We ran MACE-MPA-0 (machine-learned potential) on TaPd2 (space group Cmcm) (remark: doubtful) and found that its elastic Debye temperature is 300.5 K. We ran DFT (PBEsol) on MgRuIrGe (space group F-43m) and found that its elastic Debye temperature is 396.8 K. We ran SG4 on BeZnS2 (space group I-42d) and found that its elastic Debye temperature is 477.2 K. We ran PET-MAD-S 1.6 (machine-learned potential) on In5GaAs2Sb4 (space group Cm) and found that its elastic Debye temperature is 212.7 K. We ran SevenNet-0 (machine-learned potential) on MoPtNi2 (space group I4/mmm) (remark: doubtful: it relaxed to a cell whose proportions differ from the given one's by over 8%) and found that its elastic Debye temperature is 296.0 K. When ZrPdGe (space group P-6m2) is calculated with DFT (PBEsol), the elastic Debye temperature is 368.7 K. When Sr2PtAl (space group R3m) is calculated with HISS, the elastic Debye temperature is 115.2 K. When Al5PAs2Sb2 (space group Imm2) is calculated with PET-OMat-S (machine-learned potential), the elastic Debye temperature is 344.4 K. When CaCuTeF (space group P4/nmm) is calculated with DFT (PBEsol), the elastic Debye temperature is 220.0 K. We ran DFT (PBEsol) on Cs5F4Br (space group C2/m) and found that its elastic Debye temperature is 134.5 K. When Ba3S2Te (space group P-3m1) is calculated with DFT (PBEsol), the elastic Debye temperature is 220.9 K. We ran DFT (PBEsol) on LaSbO3 (space group R3m) and found that its elastic Debye temperature is 205.3 K.